Formula  Space group  Theory  Resistivity × MFP, worst axis [×10⁻¹⁶ Ω m²]
SrY2Mg  P4mm  r²SCAN  88.3